First-principles data

## ZrNi₄Ga (space group F4̄3m), neutral V_Zr, 24-atom supercell, elemental reference states
DFT-HSE06 results
remark: doubtful: it includes the strain energy of another functional's geometry
ΔEf: 3.1 eV

## LiCaAs, (001) thin film, thickness ~8 Å, Ba replacing the outermost Ca atoms
SOGGA results
valence band maximum below the vacuum level: 1.8 eV

## Hf₂ZrSn₂Se₁₀ (space group P1̄), Br_Se (next to 1 Hf and 2 Sn), 1 out of 20
rVV10 results
N(E) within ~0.4 eV of EF: 0.250 states/eV per atom

## RbKSb2S4 (space group C2), Sn substituting for Sb (site 2 of 2), 1 in 8
DFT-HSE06 results
calculated largest Eg near the Fermi energy: 1.117 eV
calculated energy gap between occupied and unoccupied states: 1.100 eV
net spin magnetisation per cell: 1 μ_B
largest atomic spin magnetic moment: 0.184 μ_B

## InGa₅P₂As₄ (space group Cm), neutral In_Ga (site 2 of 5), 36 atoms per supercell
B3PW91 results
calculated largest Eg near the Fermi energy: 1.803 eV
calculated energy gap between occupied and unoccupied states: 1.803 eV

## Hg2SeTe (space group I-42d), (110) surface, 9.0 Å film
DFT (LDA) results
calculated minimum direct band gap: 0.572 eV

## Pt₈In₂P (space group Cmmm), Ga_In, 1 out of 6
DFT-r2SCAN results
substitution energy: 0.1 eV

## (101̄1) Mg₆Pt₂Ag surface (space group P3̄m1), 14.4 Å thin film
DFT-HSE06 results
remark: doubtful: it includes the strain energy of another functional's geometry
surface formation energy: 0.8 J/m^2

## VCr₂ (space group I4/mmm)
DFT (LDA) results
N(E) within ~0.2 eV of EF: 0.494 states/eV per atom
average Fermi velocity: 5.586 10⁵ m/s

## Ag4Cd2Sn2Te7Se (space group P1), close pair
revPBE0 results
calculated largest Eg near the Fermi energy: 1.285 eV
calculated energy gap between occupied and unoccupied states: 1.285 eV

## Nb7Ir6 (space group R-3m), (10-11) surface, 8.9 Å film
DFT-r2SCAN results
N(E) within ~0.2 eV of EF: 0.967 states/eV per atom

## Ti6Bi2P (space group P-62m), (10-10) surface, 18.8 Å film
DFT-PBEsol results
N(E) within ~0.2 eV of EF: 0.906 states/eV per atom